Simulation summary

Q: What does r2SCAN meta-GGA give for interstitial Cl at the type-B NiSi$_2$(111)/Si(111) interface (1.95 × 10¹⁴ atoms per square centimeter) (remark: another sort of site lies lower; an idealized interface; this method failed its lab check)?
A: The ΔE (main interface site → interstitial site in Si interior) is 0.93 eV, the energy change on moving from the main interface site to an interstitial site in the interface is 0.00 eV, the energy difference ΔE for Si-site substitution in the first NiSi$_2$ atomic layer, measured from the main interface site is -0.26 eV, the relative energy of an interstitial in the bulk of NiSi$_2$ (main interface site as zero) is 3.71 eV and the site energy when replacing silicon in the interior of NiSi$_2$, with the main interface site taken as zero is 1.44 eV.

Q: What does HSE06 hybrid DFT give for Cl interstitial at the abrupt Si(111)/SiO$_2$ interface (1.95 × 10¹⁴ atoms per square centimeter) (remark: another sort of site lies lower; energies inside the insulator are largely the cost of charging the slab; a lone dopant may differ; an idealized interface; this method failed its lab check)?
A: The ΔE (main interface site → interstitial site in Si interior) is 1.85 eV, the energy change on moving from the main interface site to an interstitial site in the interface is 0.00 eV and the relative defect energy of X_O in the interface, referred to the main interface site is -0.88 eV.